1. Ba2CuHg (#160): MACE-MPA-0 (machine-learned potential) lowest Γ-point phonon frequency excluding acoustic modes (imaginary reported as negative) 51.89 cm^-1
2. AlBNAs (Pmm2), on the lattice of AlBNP: DFT-PBEsol lowest Γ-point phonon frequency excluding acoustic modes (imaginary reported as negative) 197.8 cm^-1
3. Ca2GaIn3Te8 (#6): HSEsol lowest Γ-point phonon frequency excluding acoustic modes (imaginary reported as negative) 28.33 cm^-1
4. β-MoGe2 (I4/mmm): PET-MAD-S 1.6 (machine-learned potential) lowest Γ-point phonon frequency excluding acoustic modes (imaginary reported as negative) 182.1 cm^-1
5. Ca2F6Sr (#162): DFT (LDA) lowest Γ-point phonon frequency excluding acoustic modes (imaginary reported as negative) 50.61 cm^-1, average ε_∞ 2.183, n_avg (long-wavelength limit, mean over directions) 1.477, birefringence n_∥ − n_⊥ relative to the optic axis -0.043
6. CuRh2Ta (#47): DFT-HSE06 lowest Γ-point phonon frequency excluding acoustic modes (imaginary reported as negative) 114.2 cm^-1
7. AsLi2PZn2 (#8): DFT-PBEsol lowest Γ-point phonon frequency excluding acoustic modes (imaginary reported as negative) 84.83 cm^-1
8. NiV4Zn (#123): BEEF-vdW lowest Γ-point phonon frequency excluding acoustic modes (imaginary reported as negative) 69.66 cm^-1
9. AlGa4 (#12): DFT-r2SCAN lowest Γ-point phonon frequency excluding acoustic modes (imaginary reported as negative) 70.74 cm^-1
10. Ni4PdPt3 (I4/mmm): DFT-r2SCAN lowest Γ-point phonon frequency excluding acoustic modes (imaginary reported as negative) 54.71 cm^-1
11. CoNi2 (#139), (001) biaxial strain, ε = +0.5%: DFT-r2SCAN lowest Γ-point phonon frequency excluding acoustic modes (imaginary reported as negative) 184.3 cm^-1
12. Rb4SSe (#123), (001) biaxial strain, ε = +1%: HSE03+SOC lowest Γ-point phonon frequency excluding acoustic modes (imaginary reported as negative) 44.38 cm^-1